Within vdW-DF2, gamma-InSe in R3m (+1.12% shear strain between [1-100] and [11-20]) (remark: without LO-TO splitting) is found to have a highest zone-center phonon of 195 cm-1. When unstrained InSe (γ (3R), R3m) is measured, the highest zone-centre phonon is 225 cm⁻¹ (single crystal, A1 nonpolar mode, Raman scattering).
LaNiSi2 in R-3m (on the lattice of SrNiSi2) was studied in HISS (remark: without LO-TO splitting), where its highest zone-center phonon equals 331 cm-1.
NiAs-type niobium(II) sulfide (+3% biaxial strain in the (10-10) plane) was studied in AM05 (remark: without LO-TO splitting), where its highest zone-center phonon equals 369 cm-1.
AuBiS2 in R-3m (+1.5% biaxial strain in the (0001) plane, other dimensions held) was studied in WC (remark: without LO-TO splitting), where its highest zone-center phonon equals 377 cm-1.
Within MACE-MPA-0 (machine-learned potential), Cu2NiPt in P4/mmm (remark: without LO-TO splitting) is found to have a highest zone-center phonon of 225 cm-1.
Within GGA-PBEsol, YNiSb in F-43m (remark: without LO-TO splitting) is found to have a highest zone-center phonon of 202 cm-1.
Ca2Pb3Bi2O2 in P-4m2 was studied in r²SCAN (remark: without LO-TO splitting), where its highest zone-center phonon equals 318 cm-1.
ordered InP0.4As0.6 in R3m was studied in r²SCAN (remark: without LO-TO splitting), where its highest zone-center phonon equals 325 cm-1.
antifluorite magnesium methanide (+1.5% biaxial strain in the (110) plane) was studied in r²SCAN (remark: without LO-TO splitting), where its highest zone-center phonon equals 417 cm-1.
Within PET-OMAD-S (machine-learned potential), SrPd2SiP in I4mm (remark: without LO-TO splitting) is found to have a highest zone-center phonon of 357 cm-1.
Within HSE06, Ta2MoCo in P4/mmm (remark: without LO-TO splitting) is found to have a highest zone-center phonon of 274 cm-1.
Within GGA-PBEsol, WPd2 in Immm (remark: without LO-TO splitting) is found to have a highest zone-center phonon of 227 cm-1.